| formula | symmetry | system | functional | remark | result |
|---|---|---|---|---|---|
| Bi3SbO4Br4 | - | sheet | GGA-PBEsol | doubtful: the cell and its end members may not have kept one structure | alloy formation energy referenced to the corresponding BiOBr and SbOBr sheets -4.795 meV atom⁻¹ |
| PbSiGe10 | P1 | - | GGA-PBEsol | - | heat of formation 0.16 eV per atom |
| ordered In0.5Ga0.5S(100) surface | Pmn21 | 3.8-Å-thick slab | GGA-PBEsol | - | ionisation energy 5.69 eV |
| CuPt-ordered In0.5Al0.5P | R3m | Mg(In) defect, 1/7 substitution | PET-OMat-S (machine-learned potential) | - | energy of substitution -0.09 eV |